First-principles data

Task: estimate the r2SCAN+U+rVV10 result for MnAg3I2Cl6 (C2/m).
Answer: site-resolved magnetic moment (Mn) 3.97 μB and site-resolved magnetic moment (I) -0.23 μB

Task: estimate the r2SCAN+U result for RuCoSr2O6 (C2/m).
Answer: electron effective mass along the a axis 0.85 mₑ, b-axis electron effective mass 4.2 mₑ and effective electron mass along c* 24 mₑ

Task: estimate the r2SCAN result for HfNi5P2 (Immm).
Answer: g(E_F) 0.70 per eV per atom

Q: What does r2SCAN+rVV10 give for HgRb2Cs2P2 (R-3m)?
A: The formation energy relative to the convex hull is 10 meV/atom, the E_coh is 2.05 eV/atom, the density is 4.01 g/cm3 and the formation energy E_f calculated with spin–orbit coupling (SOC) is -0.485 eV/atom.

Q: What does r2SCAN give for CoFe2La8 (P-1)?
A: The mean Bader basin volume V_Bader of La is 33.0 Å3, the mean Bader basin volume V_Bader of Fe is 24.4 Å3 and the mean Bader basin volume V_Bader of Co is 26.1 Å3.

Task: estimate the r2SCAN result for Bi4Pd7Ca3 (C2/m).
Answer: mean Bader basin volume V_Bader of Ca 14.3 Å3, mean Bader basin volume V_Bader of Pd 21.9 Å3 and mean Bader basin volume V_Bader of Bi 27.2 Å3

Task: estimate the r2SCAN shifted to the HSE06 gap result for NiTeS (Pmn21).
Answer: refractive index extrapolated to infinite wavelength 4.89, optical permittivity ε_opt 23.9, RI at 589 nm 3.16, optical birefringence (λ → ∞) 0.480, refractive-index anisotropy at 589 nm 1.072 and photon energy at which the direct absorption coefficient reaches 1 μm⁻¹ 0.80 eV

Q: What does r2SCAN+U shifted to the HSE06 gap give for Fe5Ti3O12 (P1)?
A: The refractive index extrapolated to infinite wavelength is 2.39, the optical permittivity ε_opt is 5.73, the RI at 589 nm is 2.61, the optical birefringence (λ → ∞) is 0.137, the refractive-index anisotropy at 589 nm is 0.162 and the photon energy at which the direct absorption coefficient reaches 1 μm⁻¹ is 1.69 eV.

Task: estimate the r2SCAN result for Sr2Nb5O9 (P4/mmm).
Answer: average QTAIM charge of Sr 1.66 e, average QTAIM charge of Nb 1.75 e and average QTAIM charge of O -1.34 e

Task: estimate the r2SCAN+U result for Mn2Nd2BaO7 (I4/mmm) (remark: 4f levels left out).
Answer: calculated band gap of the insulating spin channel 3.74 eV

Task: estimate the r2SCAN+rVV10 result for MnTeS (P3m1).
Answer: calculated band-gap energy 0.00 eV

Task: estimate the r2SCAN result for IrPrGe2 (Immm).
Answer: average volume per atom 20.1 Å³/atom